Calculated properties

Crystal; Space group; System; Functional; Result
H4PtSr2; I4/mmm, no. 139; -; B3PW91; calculated energy gap 1.92 eV
Cd3Se7Zn4; R3m, no. 160; -; PET-OMat-S (machine-learned potential); "C44 18.04 GPa; Poisson's ratio (Voigt–Reuss–Hill average) 0.316; longitudinal wave velocity of the polycrystalline aggregate 3.832 km/s; polycrystalline transverse sound velocity 1.986 km/s; elastic Debye temperature θ_D 222.8 K"
N3Sc2Ti; P-3m1, no. 164; -; PBEsol+SOC; calculated energy gap 0.00 eV
Pt3Rb2Te4; Fmmm, no. 69; -; PBEsol; lowest optical phonon frequency at Γ (imaginary shown as negative) 37.71 1/cm
delafossite CuInO2; R-3m; -0.5% uniaxial strain along [0001]; PBEsol; "lowest optical phonon frequency at Γ (imaginary shown as negative) 125.0 1/cm; average lattice thermal conductivity at 300 K 27.55 W/(m·K); lattice thermal conductivity κ_⊥ (normal to c) at 300 K 24.12 W/(m·K); κ_ph ∥ c at 300 K 34.43 W/(m·K); isotopically pure lattice thermal conductivity κ_pure at 300 K, averaged over x, y and z 28.14 W/(m·K)"
SSe2Te2Zn5; R3m, no. 160; -; Stillinger-Weber (force field); "Hill-averaged shear modulus G_H 35.47 GPa; Young's modulus (Voigt–Reuss–Hill average) 93.68 GPa; C11 154.8 GPa; C12 72.67 GPa; C13 53.71 GPa; C33 123.0 GPa"
MgLaCuP2; P3m1; -; mBJ; orientationally averaged effective hole mass (harmonic average) 0.586 mₑ
Br2Cs2HfI4; C2/m, no. 12; -; AM05; calculated E_g (direct) 2.246 eV